{"formula": "nitrogen substituting for oxygen in amorphous InGaZnO₄ with a low density of 5.24 g/cm³", "case": "on a threefold-coordinated O site with Ga (1.86, 1.88 Å) and Zn (2.04 Å) neighbors in the pristine host", "xc": "HSE06 (relaxed in HSE06)", "remark": "a learned potential made the glass; not checked against measurements, and a related check on crystals missed; one site in one model", "O vacancy filling energy relative to ½N₂ (q = 0 empty, q = -1 filled, EF at the CBM, negative if exothermic) [eV]": -0.34, "O vacancy filling energy relative to ½N₂ (q = +2 empty, q = -1 filled, EF at the CBM, negative if exothermic) [eV]": 0.04}